DFT results

Formula	Space group	System	Method	Remark	Result
Ag$_{2}$Cu	P6$_{3}$/mmc	-	AM05	-	volume 15 Å³ per atom
Y$_{2}$SbTe	R3m	-	PET-MAD-S 1.6 (machine-learned potential)	-	elastic constant C44 38.82 GPa; Poisson's ratio (Hill average) 0.270; longitudinal speed of sound in a polycrystal 4.136 km/s; transverse speed of sound in a polycrystal 2.321 km/s; elastic Debye temperature 247.1 K
In$_{2}$TeS$_{4}$	I4/m	-	PET-OMAD-S (machine-learned potential)	-	elastic constant C44 13.30 GPa; Poisson's ratio (Hill average) 0.186; longitudinal speed of sound in a polycrystal 3.070 km/s; transverse speed of sound in a polycrystal 1.906 km/s; elastic Debye temperature 213.7 K
Ag$_{2}$In$_{4}$Ni$_{2}$BiSb$_{3}$	C2	-	BEEF-vdW	doubtful: the cell and its end members may not have kept one structure	energy of mixing from AgIn2NiBi2 and AgIn2NiSb2 in the F222 structure -6.325 meV/atom
V$_{2}$Rh$_{3}$	Immm	8 GPa	HSE06	-	theoretical band gap 0.0 eV
Ca$_{2}$CdO$_{3}$	Immm	-	MN12-SX	-	theoretical smallest direct gap 4.207 eV
LiScO2	I-42d	-	MACE-MPA-0 (machine-learned potential)	-	shear modulus (Hill average) 29.47 GPa; Young's modulus (Hill average) 77.25 GPa; elastic constant C11 81.04 GPa; elastic constant C12 56.23 GPa; elastic constant C13 58.19 GPa; elastic constant C33 113.1 GPa
Al$_{2}$CTe	I$\bar{4}$2d	-	PBEsol	-	volume 19 Å³ per atom
Ca$_{4}$AuCu	I422	+2% biaxial strain parallel to (001), zero out-of-plane strain	PBEsol	-	density of states within about 0.2 eV of the Fermi level 0.738 states/eV per atom; energy relative to the unstrained cell 5.925 meV/atom; mean in-plane stress, positive in tension 1.616 GPa
ordered Hg$_{0.4}$Zn$_{0.6}$S$_{0.6}$Se$_{0.4}$	R3m	-	PBEsol	without LO-TO splitting	highest zone-center phonon 315 cm⁻¹
Zr6CuGa	Pm-3	-	HSE06	-	density of states within about 0.2 eV of the Fermi level 0.833 states/eV per atom
ordered In$_{0.25}$Al$_{0.75}$P$_{0.5}$Sb$_{0.5}$	Cm	applied [010]–[001] shear of +1.5%	SevenNet-0 (machine-learned potential)	without LO-TO splitting	highest zone-center phonon 366 cm⁻¹